Task: estimate the r2SCAN+rVV10 result for rhombohedral Bi₂Se₃.
Answer: shear modulus μ 20 GPa and Young's modulus E 51 GPa
When Bi2Se3 (R-3m) is measured, the Young's modulus is 58.6 GPa (film, polycrystalline, (00l)-textured, nanoindentation).